Computed values

Compound, Symmetry, Method, Calculated electronic band gap [eV]
AlOBr, Pmmn, GW (G0W0@r2SCAN), 7.03
potassium molybdate (K2MoO4), Fddd, DFT-PBEsol, 4.52
BaCu2Te2, I4/mmm, r2SCAN+rVV10, 0.35
BaBr2O3, Cmc21, DFT-r2SCAN, 4.46